DFT results

Q: What does r2SCAN give for AcNi$_{2}$As$_{2}$ in Imm2?
A: The density ρ is 8.57 g/cm3, the cohesive energy (E$_{coh}$) is 4.54 eV atom⁻¹ and the Fermi-level density of states is 0.499 per eV per atom.